monoclinic Sr$_2$CaIn$_2$Sb$_4$ in C2/m | MACE-MPA-0 (machine-learned potential) | ΔH$_f$ -0.67 eV atom⁻¹
orthorhombic ordered CaAlGaSn$_{0.5}$Ge$_{0.5}$ in Cmmm, superlattice, 1/1 stacking | GGA-PBEsol | ΔH$_f$ -0.29 eV atom⁻¹
tetragonal VRu$_2$Zn in P4/mmm | LDA (remark: doubtful: it includes the strain energy of another functional's geometry) | ΔH$_f$ -0.19 eV atom⁻¹
SrCaAg2As2 in P-3m1 | LDA | ΔH$_f$ -0.86 eV atom⁻¹
Cs3CuAgI in P4/mmm, 1 + 1 superlattice | r²SCAN | ΔH$_f$ -0.42 eV atom⁻¹
cubic TaCr$_2$ in Fd$\bar{3}$m | r²SCAN | ΔH$_f$ 0.07 eV atom⁻¹ [experimental value: formation enthalpy -27 kJ/mol, or -0.0933 eV/atom (cubic, 298 K)]
trigonal InSnCu$_2$ in P$\bar{3}$m1, superlattice, 4/4 stacking | PET-OMAD-S (machine-learned potential) | ΔH$_f$ -0.01 eV atom⁻¹
CuAgAs2S2 in P2_1/c, no. 14, 2/2 superlattice | SG4 | ΔH$_f$ -0.06 eV atom⁻¹